DFT results

With r2SCAN, we obtain for Al2Ru5Ta2Ti (No. 123) a lattice constant a of 3.091 Å, a lattice constant c of 15.24 Å, a density of 11.05 g/cm³, a mean distance to the nearest neighbour of 2.629 Å and a shortest distance between two atoms of 2.582 Å.

Calculations on GeSi4C4Sn (No. 82) with r2SCAN yield a lattice constant a of 7.429 Å and a lattice constant c of 4.756 Å.

Calculations on RhRu4Sc5 (No. 123) with PBEsol yield a lowest optical phonon at the zone centre (negative if imaginary) of 51.62 cm⁻¹.

With HSE06+D3(BJ), we obtain for a two-dimensional (2D) nanosheet of PtHf3S8 (No. 10) (2 layers) an electron effective mass of 0.53 electron masses.

With HISS, we obtain for AlAg2Y3 (No. 12) a volume of 24.2 Å³ per atom.

Calculations on Zn_i^0 in ZnIr2Y3Mg3 (No. 157) (27-atom cell) with LDA yield a density of states within about 0.4 eV of the Fermi level of 0.636 states/eV per atom.

With PBEsol, we obtain for a neutral Ga vacancy (site 1 of 3) in ZrCu6Ga6 (C2/m) (26-atom cell) a density of states within about 0.4 eV of the Fermi level of 0.354 states/eV per atom.

With r2SCAN, we obtain for a (010) slab of ZnSc3Mg (about 10 Å thick ({001} on the underlying tetragonal axes), with Y for the outermost Sc) a calculated band gap of 0.00 eV.

With HSE06, we obtain for a (110) slab of FeMn4Ta5 (No. 123) (8.6 Å film) a calculated band gap of 0.00 eV.

Calculations on a neutral Mo vacancy (next to 5 S and 1 Te) in a sheet of Mo3S5Te (27-atom cell) with HSEsol yield a largest spin moment on one atom of 0.325 μB.

With r2SCAN, we obtain for Va_Br^0 in antifluorite IrK2Br6 (36-atom cell) a density of states within about 0.4 eV of the Fermi level of 0.723 states/eV per atom.

With r2SCAN, we obtain for a (100) slab of FeMnBaAs2 (No. 119) (7.9 Å film) a largest spin moment on one atom of 3.906 μB.

Calculations on a (110) slab of In2PdSc (No. 12) (4.5 Å film) with r²SCAN+D3(BJ) (remark: doubtful: it includes the strain energy of another functional's geometry) yield a surface energy of 1.28 J/m².

Calculations on Mn_Al in AlTa2C MAX phase (No. 194) (25% Mn) with LDA yield a density of states within about 0.4 eV of the Fermi level of 0.384 states/eV per atom.

Calculations on Va_Zr^0 (next to 3 C and 2 O) in Zr8C4O3 (No. 12) (30-atom cell, from the pure elements) with GAM (remark: doubtful: it includes the strain energy of another functional's geometry) yield a formation energy of 3.38 eV.

With SCAN+rVV10, we obtain for a (11-20) slab of Cu3NiCo2 (No. 156) (7.4 Å film) (remark: doubtful: it includes the strain energy of another functional's geometry) a surface energy of 2.34 J/m².

Calculations on the (001) surface of NpN (Fm-3m) (4.8 Å film) with HSE06 yield a calculated band gap of 0.00 eV. When bulk NpN (NaCl type, Fm-3m) is measured, the band gap is 0 eV (metallic, no gap).

Calculations on a (100) slab of ZrS (about 9 Å thick, with Te for the outermost S) with HSE06 yield a work function of 3.80 eV.

With PBEsol, we obtain for Mn4VHf (No. 216) a lattice constant a of 6.698 Å.

With r2SCAN, we obtain for the (100) surface of YGe3 (Cmcm) (6.0 Å film) a density of states within about 0.2 eV of the Fermi level of 0.552 states/eV per atom.

Calculations on Ti_V^0 in a sheet of V2TiSe6 (27-atom cell, from the pure elements) with LDA (remark: doubtful: it includes the strain energy of another functional's geometry) yield a formation energy of -1.39 eV.

Calculations on Ca6TiO8 (Fm-3m) with vdW-DF-C09 yield a calculated widest gap near the Fermi level of 3.555 eV and a calculated gap between filled and empty levels of 3.555 eV.

Calculations on a neutral Rh-on-V antisite (site 1 of 2) in TaV5Rh2 (P-4m2) (32-atom cell, from the pure elements) with r2SCAN yield a formation energy of -0.17 eV.

Calculations on Sb substituting for Ge (9-fold site) in Pd3Ni4Ge4 (Imm2) (1 in 12) with r²SCAN+SOC (remark: doubtful: it includes the strain energy of another functional's geometry) yield a substitution energy of 0.64 eV.